When tetragonal Y$_2$AsO$_2$ (I4/mmm) is calculated with PBEsol, the theoretical bandgap is 0.00 eV.
We ran GW (G0W0 from r2SCAN) on cubic Ba$_2$SrSeO$_6$ (Fm-3m) (on the lattice of Ba2CaSeO6) and found that its theoretical bandgap is 5.77 eV.